First-principles data

initially bare MgO(100), after replacing 0.7 O per nm² by S, 1.41 nm² cell by HSE06//r2SCAN+rVV10 → change in the vacuum level from the unmodified surface, with potentials aligned deep in the slab 0.49 eV
clean 4H-SiC(11-20) after uptake of 7.5 HF/nm², lateral cell area of 1.07 nm² by rev-vdW-DF2//r2SCAN+rVV10 (remark: r2SCAN+rVV10 missed its lab check on level shifts) → change in the vacuum level from the unmodified surface, with potentials aligned deep in the slab 0.35 eV
GaN(0001) with 3 F per 4 outermost Ga atoms, after adsorbing 1.9 HF per nm², lateral cell area of 1.05 nm² by r2SCAN+rVV10 (remark: a rebuilt layer, which a real surface needn't reach; the polar slab has an unscreened field) → change in the vacuum level from the unmodified surface, with potentials aligned deep in the slab -0.75 eV
OH/H-terminated AlN(10-10) (OH on every top Al, H on every top N) with 2.2 OH nm⁻² exchanged for Br, lateral cell area of 0.93 nm² by RPBE//r2SCAN+rVV10 (remark: the starting surface has a lower form) → change in the vacuum level from the unmodified surface, with potentials aligned deep in the slab 0.61 eV
SrO-terminated tetragonal SrTiO₃ (001), bare before modification, with 0.8 O/nm² substituted by 2 F each, lateral cell area of 1.21 nm² by HSE06//r2SCAN+rVV10 → change in the vacuum level from the unmodified surface, with potentials aligned deep in the slab 0.66 eV
monolayer H-terminated Ge(111) (one H per top Ge atom) after adsorbing 0.8 HCl molecules per nm², lateral cell area of 1.25 nm² by r2SCAN+rVV10 (remark: a rebuilt layer, which a real surface needn't reach; this method missed its lab check on level shifts) → change in the vacuum level from the unmodified surface, with potentials aligned deep in the slab 0.52 eV
rearranged form of bare β-Si₃N₄(0001), after replacing 2 N by 3 O at 5.3 places per nm², lateral cell area of 1.50 nm² by RPBE//r2SCAN+rVV10 (remark: a rebuilt layer, which a real surface needn't reach; the slab may be too thin) → change in the vacuum level from the unmodified surface, with potentials aligned deep in the slab 0.28 eV
OH-covered m-ZrO₂(001) with 7.5 nm⁻² bridge-bonded OH, after one-for-one F-for-OH exchange of 7.5 OH nm⁻², lateral cell area of 1.07 nm² by rev-vdW-DF2//r2SCAN+rVV10 → change in the vacuum level from the unmodified surface, with potentials aligned deep in the slab 0.87 eV
Si(100)-(2×1) slab with one H per dimer atom, after 2.5 HF molecules per nm² are adsorbed, lateral cell area of 1.18 nm² by r2SCAN+rVV10 (remark: a rebuilt layer, which a real surface needn't reach; this method missed its lab check on level shifts) → change in the vacuum level from the unmodified surface, with potentials aligned deep in the slab 0.39 eV
rutile SnO₂(110) hydroxylated with 4.7 terminal + 4.7 bridging OH nm⁻², with 0.8 OH nm⁻² exchanged for Br, lateral cell area of 1.29 nm² by RPBE//r2SCAN+rVV10 (remark: sensitive to the slab's thickness) → change in the vacuum level from the unmodified surface, with potentials aligned deep in the slab 0.17 eV